DFT results

- gaseous InMe2Ph, name: dimethyl(phenyl)indium: ωB97M-V without VV10//ωB97X-D3(BJ) (remark: not checked against measurements) mean static electronic polarizability ⟨α⟩ 19.9 Å^3
- gaseous Ge(CF3), name: (trifluoromethyl)germanium: ωB97M-V without VV10//ωB97X-D3(BJ) (remark: not checked against measurements) mean static electronic polarizability ⟨α⟩ 7.52 Å^3
- gaseous Si(SiCl3)Cl2, name: dichloro(trichlorosilyl)silicon: ωB97M-V without VV10//ωB97X-D3(BJ) (remark: not checked against measurements) mean static electronic polarizability ⟨α⟩ 18.3 Å^3
- gaseous WO2F2, name: difluorodioxotungsten: ωB97M-V without VV10//ωB97X-D3(BJ) (remark: not checked against measurements) mean static electronic polarizability ⟨α⟩ 6.17 Å^3
- gaseous Co(MeCp)2, name: bis(methylcyclopentadienyl)cobalt: ωB97M-V without VV10//ωB97X-D3(BJ) (remark: not checked against measurements) mean static electronic polarizability ⟨α⟩ 22.5 Å^3
- gaseous Ag(Me-amd), name: (N,N'-dimethylacetamidinato)silver: ωB97M-V without VV10//ωB97X-D3(BJ) (remark: not checked against measurements) mean static electronic polarizability ⟨α⟩ 14.2 Å^3
- gaseous GaCl3(NH3), name: amminetrichlorogallium: ωB97M-V without VV10//ωB97X-D3(BJ) (remark: not checked against measurements) mean static electronic polarizability ⟨α⟩ 12.0 Å^3
- gaseous ReO(NMe2), name: (dimethylamido)oxorhenium: ωB97M-V without VV10//ωB97X-D3(BJ) (remark: not checked against measurements) mean static electronic polarizability ⟨α⟩ 13.2 Å^3
- gaseous MgEtCl, name: chloro(ethyl)magnesium: ωB97M-V without VV10//ωB97X-D3(BJ) (remark: not checked against measurements) mean static electronic polarizability ⟨α⟩ 9.87 Å^3
- gaseous AuCl, name: gold monochloride: ωB97M-V without VV10//ωB97X-D3(BJ) (remark: not checked against measurements) mean static electronic polarizability ⟨α⟩ 6.71 Å^3
- gaseous ReF5, name: rhenium pentafluoride: ωB97M-V without VV10//ωB97X-D3(BJ) (remark: not checked against measurements) mean static electronic polarizability ⟨α⟩ 6.32 Å^3
- gaseous GeCl3(O2CH), name: trichloro(formato)germane: ωB97M-V without VV10//ωB97X-D3(BJ) (remark: not checked against measurements) mean static electronic polarizability ⟨α⟩ 12.9 Å^3
- gaseous CH2I2, name: diiodomethane: ωB97M-V without VV10//ωB97X-D3(BJ) (remark: not checked against measurements) mean static electronic polarizability ⟨α⟩ 12.3 Å^3
- gaseous Si(OEt), name: ethoxosilicon: ωB97M-V without VV10//ωB97X-D3(BJ) (remark: not checked against measurements) mean static electronic polarizability ⟨α⟩ 10.3 Å^3
- gaseous FeCl(CO), name: carbonylchloroiron: ωB97M-V without VV10//ωB97X-D3(BJ) (remark: not checked against measurements) mean static electronic polarizability ⟨α⟩ 9.75 Å^3
- gaseous Ir(EtCp)(cod), name: (1,5-cyclooctadiene)(ethylcyclopentadienyl)iridium: ωB97M-V without VV10//ωB97X-D3(BJ) (remark: not checked against measurements) mean static electronic polarizability ⟨α⟩ 29.2 Å^3